First-principles data

## monoclinic Ge<sub>4</sub>SSe<sub>2</sub>Te (space group Pm, monoclinic), under uniaxial strain of +2% in the [100] direction
PBE0@PBE results
calculated smallest direct gap: 1.873 eV

## LuMnPb4 (space group P2/m)
PBE results
volume: 27 Å³ per atom

## cubic PbTiO<sub>3</sub>
LDA results
calculated band gap: 1.5 eV

## hexagonal lithium iron oxide LiFeO<sub>2</sub> (space group P6<sub>3</sub>mc, hexagonal), +0.75% isotropic strain within the (0001) plane
PBE results
remark: not the ground state
strain normal to the (0001) plane: -0.196 %

## rhombohedral silver tin tungsten oxide Ag<sub>2</sub>SnWO<sub>6</sub> (space group R-3, rhombohedral)
LDA results
remark: doubtful: it includes the strain energy of another functional's geometry
energy of formation: -1.6 eV per atom

## rhombohedral indium gallium aluminum phosphide In<sub>2</sub>GaAl<sub>2</sub>P<sub>5</sub> (space group R3m, rhombohedral), under uniaxial strain of +1.2% in the [1-100] direction
SevenNet-l3i5 (machine-learned potential) results
energy relative to the unstrained cell: 0.970 meV/atom
uniaxial stress, positive in tension: 1.142 GPa

## La5AlO9 (space group R3)
rSCAN results
calculated band gap: 4.4 eV

## hexagonal tungsten molybdenum vanadium sulfide WMo<sub>2</sub>VS<sub>8</sub> (space group P-6m2, hexagonal)
PBE+D3(BJ) results
calculated band gap: 0.0 eV